First-principles data

* BeCd2O3 (Imm2): MACE-MPA-0+D3(BJ) (machine-learned potential) arithmetic mean of the Voigt and Reuss shear moduli 38.37 GPa, aggregate Young's modulus Y (VRH) 104.3 GPa, Voigt-Reuss-Hill Poisson ratio ν_VRH 0.359, speed of sound (longitudinal, polycrystalline) 5.291 km s⁻¹, transverse sound velocity vt of the polycrystalline aggregate 2.479 km s⁻¹, Debye temperature from elastic constants 358.1 K
* Ag4 La1 Y1 (F-43m, #216): PET-OMAD-S (machine-learned potential) arithmetic mean of the Voigt and Reuss shear moduli 16.93 GPa, aggregate Young's modulus Y (VRH) 47.08 GPa, elastic stiffness c11 90.06 GPa, elastic stiffness c12 62.43 GPa, elastic stiffness c44 19.39 GPa, Voigt-Reuss-Hill Poisson ratio ν_VRH 0.391
* Lu3 O8 Y1 (Cm, #8): GGA-PBEsol arithmetic mean of the Voigt and Reuss shear moduli 71.91 GPa, aggregate Young's modulus Y (VRH) 188.7 GPa, highest Γ-point phonon frequency of the simulation cell 897.9 cm^-1, energy of mixing ΔE_mix (reference states: YO2 and LuO2, both in space group C2/m) 2.212 meV per atom, Voigt-Reuss-Hill Poisson ratio ν_VRH 0.312, speed of sound (longitudinal, polycrystalline) 5.577 km s⁻¹
* B1 C1 Rh6 Sm2 (Fm-3m, #225): PET-OMat-S (machine-learned potential) arithmetic mean of the Voigt and Reuss shear moduli 80.15 GPa, aggregate Young's modulus Y (VRH) 210.3 GPa, highest Γ-point phonon frequency of the simulation cell 580.9 cm^-1, energy of mixing ΔE_mix (reference states: SmRh3C and SmRh3B, both in space group Pm-3m) -13.04 meV per atom, Voigt-Reuss-Hill Poisson ratio ν_VRH 0.312, speed of sound (longitudinal, polycrystalline) 5.307 km s⁻¹